{"compound": "AuGa intermetallic", "space_group": "Pnma", "system": "r2SCAN structure, axes b < a < c", "method": "r²SCAN with spin–orbit coupling + Boltzmann transport with a constant mean free path", "remark": "not checked against measurements", "transverse orbital magnetoresistance Δρ/ρ (averaged over three axes, with field times mean free path at 100 T nm) [%]": 1.8, "transverse orbital magnetoresistance Δρ/ρ (averaged over three axes, with field times mean free path at 1000 T nm) [%]": 47, "longitudinal orbital magnetoresistance Δρ/ρ (averaged over three axes, with field times mean free path at 100 T nm) [%]": 0.69, "longitudinal orbital magnetoresistance Δρ/ρ (averaged over three axes, with field times mean free path at 1000 T nm) [%]": 13}